Crystal & System & Functional & Remark & Mean energy of reaction per molecule [eV] & Reaction energy for refilling the vacancy left by the most weakly bound molecule [eV] \\
\hline
bare Mo(110) & full inhibitor layer of HCOOH (bound by HCOOH → CHO2* + ½ H2), 1.54 nm² cell, 7.2 molecules per nm² & r²SCAN+rVV10 & this method missed its lab check on layers' densities and losses; the full layer is bonded otherwise than a lone molecule & -2.25 & -2.25 \\
bare Cu(111) & full inhibitor layer of pentanenitrile (bound by BuCN → C5H8N* + ½ H2), 1.48 nm² cell, 6.1 molecules per nm² & r²SCAN+rVV10 & this method missed its lab check on layers' densities and losses; the full layer is unfavourable at 200 °C and 100 Pa; this layer may not form & 0.01 & -0.18 \\
clean Ru(0001) surface & full inhibitor layer of benzenethiol (bound by PhSH → C6H5* + S* + ½ H2), lateral cell area 1.57 nm², 1.9 molecules per square nanometre & RPBE//r²SCAN+rVV10 & r2SCAN+rVV10 missed its lab check on layers' densities and losses; the first product reacted further; this form may be reached only by further steps & -2.13 & -1.61 \\
clean W(110) surface & full inhibitor layer of acetylacetone (enol) (bound by Hacac → C5H7O2* + ½ H2), lateral cell area 1.48 nm², 2.7 molecules per square nanometre & optB88-vdW//r²SCAN+rVV10 & r2SCAN+rVV10 missed its lab check on layers' densities and losses; this form may be reached only by further steps & -2.90 & -2.58 \\
amorphous SiO$_{2}$ with 4.1 OH per 100 Å² of surface & full inhibitor layer of trimethoxy(propyl)silane (bound by Si(nPr)(OMe)3 + H* → SiC5H13O2* + CH4O), lateral cell area 1.45 nm², 2.8 molecules per square nanometre & rev-vdW-DF2//r²SCAN+rVV10 & r2SCAN+rVV10 missed its lab check on layers' densities and losses; one patch of a glass that a learned potential made; the slab has a lower form; this layer may not form & -0.58 & -0.59 \\
amorphous Al$_{2}$O$_{3}$ with 7.2 OH per 100 Å² of surface & full inhibitor layer of methanesulfonic acid (bound by MeSO3H + OH* → CH3SO3* + H2O), lateral cell area 1.11 nm², 3.6 molecules per square nanometre & rev-vdW-DF2//r²SCAN+rVV10 & r2SCAN+rVV10 missed its lab check on layers' densities and losses; one patch of a glass that a learned potential made; the slab has a lower form & -0.88 & -0.54 \\
bare TiN(100) slab & full inhibitor layer of benzotriazole (bound by benzotriazole → C6H4N3* + ½ H2), lateral cell area 1.78 nm², 5.0 molecules per square nanometre & optB88-vdW//r²SCAN+rVV10 & r2SCAN+rVV10 missed its lab check on layers' densities and losses; its electronic state is in doubt & -2.04 & -1.25 \\